* (2 1 0)-oriented cubic Cd₄OS₃ surface (P4̄3m): r²SCAN (remark: perhaps lowered by a distortion) surface energy 0.58 J/m2
* (1 1 1)-oriented double perovskite Sr₂YNbO₆ surface: r²SCAN surface energy 1.18 J/m2
* Heusler Cu2HfAl (Fm-3m), (211) surface: r²SCAN surface energy 1.97 J/m2
* (0 0 1)-oriented orthorhombic La₂ZnO₄ surface (Pnma): r²SCAN surface energy 0.92 J/m2